Computed values

## SnGe₂SiO₈ [Cmm2, no. 35]
PET-MAD-S 1.6 (machine-learned potential) results
V/N: 9.6 Å³ per atom

## SrHfMoO6 [F-43m]
r²SCAN results
calculated min. direct gap: 1.670 eV

## ferroelectric LiNbO3 [R3c], started as R3c
PBE results
relative energy E_rel (reference: R3̄c structure): -29.83 meV per atom

## SnCu₂Ag [Amm2, no. 38]
PBEsol results
cell parameter a: 4.374 Å
b-axis lattice constant: 5.664 Å
lattice parameter c: 9.957 Å
volumetric mass density: 9.523 g cm⁻³
average nearest-neighbor distance ⟨d_NN⟩: 2.686 Å
minimum distance from Ag to its nearest neighbors: 2.700 Å

## TiHf₂ZrO₈ [C222, no. 21]
MACE-MPA-0 (machine-learned potential) results
V/N: 13.8 Å³ per atom

## ReMoS₃Se [P3m1, no. 156]
LDA results
remark: doubtful: it includes the strain energy of another functional's geometry
formation enthalpy: -0.70 eV/atom

## ScBe₂ [Fd3̄m, no. 227], P = 9 GPa
PET-OMat-S (machine-learned potential) results
V/N: 11.8 Å³ per atom

## SnPbCs₂I₆ [P4/m, no. 83], ε_biax = -3% in the (001) plane
PBEsol results
total energy per atom referenced to zero strain: 9.843 meV per atom
average in-plane normal stress (+ tensile, − compressive): -1.211 GPa

## Al₆NiCoRu₄ [Cmmm, no. 65]
optB86b-vdW results
magnetic moment: 0.04 Bohr magnetons per atom

## high-temperature tetragonal NbPO₅, P4/n symmetry prior to optimization
MACE-MPA-0+D3(BJ) (machine-learned potential) results
relative energy E_rel (reference: Pnma structure): -8.70 meV per atom

## RuZrSi [P6̄2m, no. 189], -3% biaxial strain in (0001), no Poisson relaxation
PET-OMAD-S (machine-learned potential) results
total energy per atom referenced to zero strain: 39.46 meV per atom
average in-plane normal stress (+ tensile, − compressive): -14.50 GPa

## InGa₃O₆ [Cm, no. 8]
MACE-MPA-0 (machine-learned potential) results
formation enthalpy: -1.93 eV/atom

## CsCl-type AlCo, +2.25% axial strain in the [001] direction
MEAM (force field) results
total energy per atom referenced to zero strain: 3.542 meV per atom
stress along the uniaxial loading direction (positive for tension): 4.217 GPa

## VTiO₄ [Cmmm, no. 65], ε_biax = -0.8% in the (100) plane
PBEsol results
cell parameter a: 6.459 Å
b-axis lattice constant: 6.449 Å
lattice parameter c: 2.852 Å
volumetric mass density: 4.552 g cm⁻³
average nearest-neighbor distance ⟨d_NN⟩: 1.911 Å
minimum distance from O to its nearest neighbors: 1.896 Å

## Ga₅BN₄Sb₂ [P3m1, no. 156]
PET-OMAD-S (machine-learned potential) results
minimum optical phonon frequency ω_min at the Γ point (imaginary modes negative): 26.10 cm^-1

## SiO₂ [Pbcn, no. 60], lattice parameters set to GeO₂ values
PBEsol results
minimum optical phonon frequency ω_min at the Γ point (imaginary modes negative): 187.4 cm^-1
⟨ε_∞⟩: 3.962
polarization-averaged long-wavelength refractive index: 1.991
expt.: unstrained SiO2 (quartz, P3121): refractive index = 1.547 (at 589 nm, mean over directions); unstrained SiO2 (α-quartz, P3121): electronic permittivity = 2.4